- a-GaZnO (Ga:Zn = 1:2), Zn atom (bonded to 4 O; 3.85 Å from the defect) at an O vacancy with one H 3.9 Å away (charge -1; as H on metal; the missing O was bonded to 4 Zn; the metals nearest to the vacant site are Zn at 1.6 Å, Zn at 1.8 Å, Zn at 1.9 Å, Zn at 2.1 Å and Zn at 2.9 Å): HSE06 on r2SCAN geometries (remark: such values missed their lab check; a learned potential made the glass; it may ionize in a larger cell; metals trap two of the electrons, and in HSE06 such forms are almost never as stable as charge +1) C_Q(⁶⁷Zn) 31.5 MHz
- a-GaZnO (Ga:Zn = 1:5), Zn atom (bonded to 4 O; 3.60 Å from the defect) at interstitial H (charge -1; as H on metal; nearest metals Zn at 1.7 Å, Zn at 1.7 Å, Ga at 2.9 Å, Zn at 3.2 Å and Zn at 3.2 Å): HSE06 on r2SCAN geometries (remark: such values missed their lab check; a learned potential made the glass; usually not the lowest form at this charge) C_Q(⁶⁷Zn) 19.4 MHz
- a-InZnO (In:Zn = 1:3), Zn atom (with a share of the trapped electrons; neighbours O at 1.92, 1.95 and 2.33 Å; nearest metal In at 2.51 Å; 2.68 Å from the defect) at interstitial H (charge -1; as a hydroxyl; nearest metals Zn at 2.5 Å, Zn at 2.6 Å, Zn at 2.7 Å, Zn at 2.7 Å and In at 2.9 Å): r2SCAN (remark: such values missed their lab check; a learned potential made the glass; it may ionize in a larger cell; metals trap two of the electrons, and in HSE06 such forms are almost never as stable as charge +1; includes a lasting rearrangement of the glass) C_Q(⁶⁷Zn) 30.7 MHz, EFG tensor asymmetry 0.47